First-principles data

Task: estimate the HSE06 result for an atomically thin sheet of rhombohedral ScCl$_{3}$ (R-3) (3 layers).
Answer: ionization potential 9.02 eV

Task: estimate the PBEsol+D3(BJ) result for hexagonal SrAgAs (P6$_{3}$/mmc).
Answer: computed gap between filled and empty levels 0.000 eV